{"formula": "isolated Zr adatom on single-layer hexagonal BN", "xc": "transition-state theory on r2SCAN+rVV10", "remark": "this method missed its lab check on barriers", "rate per path of hopping in the easiest direction (25 °C) [s⁻¹]": 5.2e+08, "rate per path of hopping in the easiest direction (100 °C) [s⁻¹]": 3e+09, "rate per path of hopping in the easiest direction (250 °C) [s⁻¹]": 2.1e+10, "rate per path of hopping in the easiest direction (400 °C) [s⁻¹]": 6.4e+10}
{"formula": "gas-phase dissociative ionization e⁻ + TeCl(OSiMe3) → TeCl⁺ + OSiMe3 + 2 e⁻", "xc": "PBE0-D3(BJ)//ωB97X-D3(BJ)", "remark": "not checked against measurements", "thermochemical threshold energy at 0 K [eV]": 11.57}
{"formula": "rutile O2Ti", "case": "oxygen monovacancy (VO), charge 0, spin 1, about C1 symmetry, nucleus: O with 3 Ti at 1.88 to 1.98 Å, 8.35 Å from the atom with the most spin", "xc": "r2SCAN on HSE06 geometries", "remark": "the sign means little, as η is near 1", "quadrupole coupling eQVzz/h of ¹⁷O [MHz]": 1.05}
{"formula": "cubic AsB", "case": "boron-site molybdenum (MoB), neutral, 1 unpaired electron, 1e20 defects/cm³", "xc": "r2SCAN + T-matrix and Boltzmann transport", "remark": "this method missed its lab check; leaves out scattering by the defect's spin or reorientation; rough, as its electronic state depends on the k-points", "mean phonon-defect scattering rate from the force-constant change alone (1.5 THz) [ns⁻¹]": 0.57, "mean phonon-defect scattering rate from the force-constant change alone (2 THz) [ns⁻¹]": 1.9, "mean phonon-defect scattering rate from the force-constant change alone (3 THz) [ns⁻¹]": 17, "mean phonon-defect scattering rate from the force-constant change alone (4 THz) [ns⁻¹]": 150, "mean phonon-defect scattering rate from the force-constant change alone (6 THz) [ns⁻¹]": 74, "mean phonon-defect scattering rate from the force-constant change alone (8 THz) [ns⁻¹]": 43}
{"formula": "SiH3SiH2 adsorbed on a silicon-terminated NbSi2(10-12) slab precovered with 9.1 chlorine atoms per nm²", "case": "1.53 nm² cell", "xc": "rev-vdW-DF2", "remark": "the surface itself rearranges; the layer rearranges into a higher form than its reference, and a lower one may exist; an adsorbed state may be short-lived; the layer has a lower arrangement that the search missed; the search may have missed a lower arrangement of the layer; may include a further rebuilding of the surface", "net Bader charge on the adsorbate [e]": -0.21, "work function change on adsorption [eV]": 0.04, "highest harmonic wavenumber of the adsorbate [cm-1]": 2180}
{"formula": "reaction (Cp)* → cyclo[CCHCHCHCH]* + H* on Al-terminated D023-ZrAl3(110)", "xc": "rev-vdW-DF2", "remark": "not checked against measurements", "reaction energy (each species adsorbed separately) [eV]": 0.28}
{"formula": "Zn2SnO4 (P4122) with Ce at 3.1×10²¹ cm⁻³ on 12.5% of Zn sites", "case": "periodic array of neutral dopants, site beside 4 O, at the undoped r2SCAN lattice, no spin-orbit coupling", "xc": "TASK on r2SCAN geometries", "remark": "not checked against measurements", "mean energy of the lowest majority-spin Ce f level in the conduction band (above the valence band edge) [eV]": 4.14, "bottom of the lowest majority-spin Ce f level in the conduction band (above the valence band edge) [eV]": 4.12, "top of the lowest majority-spin Ce f level in the conduction band (above the valence band edge) [eV]": 4.15, "filling of the lowest majority-spin Ce f level in the conduction band [%]": 100, "share on Ce of the lowest majority-spin Ce f level in the conduction band [%]": 98}
{"formula": "solid Re(Et)O3", "case": "molecular crystal, space group P21/c, 4 formula units per primitive cell", "xc": "r2SCAN+rVV10//rev-vdW-DF2", "remark": "the same calculation in rev-vdW-DF2 missed its lab check on differences between like compounds; melting and decomposition are ignored", "log10 of the vapor pressure in Pa (-50 °C)": -3.4, "log10 of the vapor pressure in Pa (0 °C)": -0.1, "log10 of the vapor pressure in Pa (25 °C)": 1.1, "log10 of the vapor pressure in Pa (50 °C)": 2.2, "sublimation temperature at a vapor pressure of 1 Torr [K]": 322}